Simulation summary

formula; case; functional; remark; activation energy relative to the separately adsorbed reactants [eV]
the reaction cyclo[CCHCH(O)CHCH]* + O* → cyclo[CCCH(O)CHCH]* + OH* on Mo(321); -; rev-vdW-DF2; this method missed its lab check; 1.56
reaction Ni(tmeda)(CH3)Cl* + H* → Ni(tmeda)Cl* + CH4* on Al/Ni-terminated NiAl(110); tmeda: tetramethylethylenediamine; RPBE//rev-vdW-DF2; "a bond is so stretched that an adsorbate may be little more than its pieces; a lower minimum lies just before the saddle"; 0.18